First-principles data

WMoGaB2 (space group Pmmn), neutral Ga vacancy by DFT (r2SCAN) → M_tot(with vacancy) − M_tot(pristine) 0.00 μB
Ru2Cr2La3SrO12 (space group Pmc21, #26), neutral O-site vacancy (VO) by DFT (r2SCAN) → M_tot(with vacancy) − M_tot(pristine) 0.00 μB
PdCuAl2 (space group Fm-3m), neutral Cu vacancy by DFT (r2SCAN) → M_tot(with vacancy) − M_tot(pristine) 0.00 μB
Ba4CuAsS3 (space group P63/mmc), neutral S vacancy by DFT (r2SCAN) → M_tot(with vacancy) − M_tot(pristine) 1.01 μB
PbLa2ZrO7 (space group Imma), neutral O vacancy by DFT (r2SCAN) → M_tot(with vacancy) − M_tot(pristine) 0.00 μB
Cu3ZnGa2Si5AsP12 (space group I-4), neutral Cu vacancy by DFT (r2SCAN) → M_tot(with vacancy) − M_tot(pristine) 0.00 μB
Zn4Ca4As2Te3Se2 (space group P-3m1, #164), neutral Te-site vacancy (VTe) by r²SCAN+rVV10 → M_tot(with vacancy) − M_tot(pristine) 0.91 μB
Pd17Y2Sr5 (space group Cmm2, #35), neutral Pd-site vacancy (VPd) by DFT (r2SCAN) → M_tot(with vacancy) − M_tot(pristine) 0.00 μB
Al3Pt5 (space group Cmmm, #65), neutral Pt-site vacancy (VPt) by DFT (r2SCAN) → M_tot(with vacancy) − M_tot(pristine) 0.00 μB
MnCaSiO5 (space group C2/c, #15), neutral O-site vacancy (VO) by DFT (r2SCAN) → M_tot(with vacancy) − M_tot(pristine) 0.00 μB
Ni7Ta33Si8 (space group I422, #97), neutral Ta-site vacancy (VTa) by DFT (r2SCAN) → M_tot(with vacancy) − M_tot(pristine) 0.00 μB
Si7C7H9 (space group Cm, #8), neutral Si-site vacancy (VSi) by DFT (r2SCAN) → M_tot(with vacancy) − M_tot(pristine) 0.00 μB
Cd18Zr36N19 (space group P3m1, #156), neutral N-site vacancy (VN) by DFT (r2SCAN) → M_tot(with vacancy) − M_tot(pristine) 0.00 μB
Ru3Ba4O10 (space group Cmce, #64), neutral O-site vacancy (VO) by DFT (r2SCAN) → M_tot(with vacancy) − M_tot(pristine) 0.00 μB
RuMo15W16 (space group Immm, #71), neutral Mo-site vacancy (VMo) by DFT (r2SCAN) → M_tot(with vacancy) − M_tot(pristine) 0.00 μB
Zn21S20 (space group Cm, #8), neutral Zn-site vacancy (VZn) by DFT (r2SCAN) → M_tot(with vacancy) − M_tot(pristine) 0.00 μB
Ca14KB5N15 (space group P4/m, #83), neutral N-site vacancy (VN) by DFT (r2SCAN) → M_tot(with vacancy) − M_tot(pristine) -0.62 μB
CaY4AgAlBi (space group P4/mbm), neutral Bi vacancy by DFT (r2SCAN) → M_tot(with vacancy) − M_tot(pristine) 0.00 μB
cesium titanium trichloride (space group C2/m, #12), neutral Ti-site vacancy (VTi) by r²SCAN+U → M_tot(with vacancy) − M_tot(pristine) 0.00 μB
sulvanite-type copper vanadium telluride (space group P-43m, #215), neutral Cu-site vacancy (v_{Cu}) by DFT (r2SCAN) → M_tot(with vacancy) − M_tot(pristine) 0.00 μB
Cr6FeMn5N12 (space group P4/mmm, #123), neutral N-site vacancy (VN) by DFT (r2SCAN) → M_tot(with vacancy) − M_tot(pristine) 0.82 μB
monoclinic europium molybdate, neutral O-site vacancy (VO) by DFT (r2SCAN) → M_tot(with vacancy) − M_tot(pristine) 2 μB
AlNi2B2 (space group Cmmm, #65), neutral Al-site vacancy (VAl) by DFT (r2SCAN) → M_tot(with vacancy) − M_tot(pristine) 0.00 μB
Al4OsFe (space group I41/amd, #141), neutral Fe-site vacancy (VFe) by DFT (r2SCAN) → M_tot(with vacancy) − M_tot(pristine) 0.00 μB